a bilayer of α-In2Se3 (fourfold side down) on α-In2Se3 (fourfold side up) sliding from AcBbA BcCaB to AcBbA CaAbC stacking, at -1% biaxial strain, sites lettered from the bottom, anions in capitals / rev-vdW-DF2 (remark: not checked against measurements; a layer's own planes slip at some shifts, so it may keep its form only by symmetry; sensitive to the choice of valence shells; a change to the β form may be easier than sliding) / energy barrier for interlayer sliding 19.03 meV per unit cell / interlayer sliding barrier per unit area 1.363 meV/Å^2